{"formula": "amorphous In-Ga-Zn oxide (In:Ga:Zn = 1:3:6)", "case": "Ga atom (bonded to 4 O; 3.46 Å from the defect) at an O vacancy (charge +2; the missing O was bonded to 1 Ga and 3 Zn; nearest metals Ga at 2.0 Å, Zn at 2.1 Å, Zn at 2.7 Å, Zn at 2.8 Å and Ga at 3.4 Å)", "xc": "HSE06 on r²SCAN geometries", "remark": "such values missed their lab check; a learned potential made the glass", "quadrupole coupling C_Q of ⁷¹Ga [MHz]": 19.4}